Computed values

## HCOOH* dissociating to HCO* + OH* on Ru(10-15) carrying 1.8 preadsorbed (EtCp) per square nanometre, 1.69 nm² cell
r²SCAN+rVV10//rev-vdW-DF2 results
remark: the same calculation in rev-vdW-DF2 missed its lab check on clean surfaces' barriers; the clean surface's cell may differ in width
change in transition-state energy from the clean surface, with both energies relative to the gas: 0.14 eV